DFT results

Task: estimate the HSE06 hybrid DFT result for RbScI4O12 (space group C2, No. 5).
Answer: calculated direct band gap 4.996 eV

Task: estimate the HSE06 hybrid DFT result for Au2CdSiSe4 (space group Pmn21, No. 31).
Answer: calculated direct band gap 2.052 eV and median photon energy of the optical transitions 5.332 eV

Task: estimate the HSE06@PBE result for ordered AlP0.125As0.375Sb0.5 (space group C2, No. 5) (+1.5% [010] uniaxial strain).
Answer: calculated direct band gap 1.943 eV

Task: estimate the DFT-LDA result for ordered LiSn0.5Ge0.5S2 (space group Cm, No. 8).
Answer: calculated direct band gap 1.919 eV

Task: estimate the HSE06 hybrid DFT result for CeNiSi (space group P63/mmc) (on the lattice of CeNiGe).
Answer: calculated direct band gap 0.579 eV and highest spin moment of any atom 0.000 Bohr magnetons

Task: estimate the BLYP result for PbSnMgTe3 (space group Imm2, No. 44) (+2% isotropic strain within the (100) plane) (remark: doubtful: the gap is so narrow that the bands may be crossed or inverted).
Answer: calculated direct band gap 1.006 eV

Task: estimate the DD-RSH-CAM result for monoclinic indium tantalate (+1% isotropic strain within the (010) plane).
Answer: calculated direct band gap 6.325 eV and median photon energy of the optical transitions 10.82 eV

Q: What does PBE0@PBE give for ordered Hg0.375Mg0.625S0.875Se0.125 (space group P3m1, No. 156) (-1% isotropic strain within the (0001) plane)?
A: The calculated direct band gap is 2.195 eV.

Task: estimate the HSE06 hybrid DFT result for Sn2PtSe6 (space group P-3m1, No. 164).
Answer: calculated direct band gap 1.652 eV

Q: What does RS-DDH give for C10H24P2O4 (space group C2/m, No. 12) (uniaxial ε_[001] = +2%, ε_⊥ = 0)?
A: The calculated direct band gap is 7.160 eV.

Task: estimate the DFT-LDA result for MgSc2HfO6 (space group P-6m2, No. 187).
Answer: calculated direct band gap 0.880 eV

Task: estimate the DD-RSH-CAM result for Li3NbO4 (space group C2/m).
Answer: calculated direct band gap 5.075 eV

Task: estimate the optPBE-vdW result for ordered CoCl0.5I2.5 (space group Amm2, No. 38) (lattice parameters set to V2ClI5 values).
Answer: calculated direct band gap 0.680 eV

Task: estimate the RS-DDH result for thoreaulite (Ta2SnO6) (at 10 GPa).
Answer: calculated direct band gap 3.184 eV

Task: estimate the HSEsol result for Cu2SiSe3 (space group P21/c).
Answer: calculated direct band gap 1.995 eV

Q: What does DD-RSH-CAM give for CuInSiTe4 (space group I-4, No. 82)?
A: The calculated direct band gap is 1.998 eV.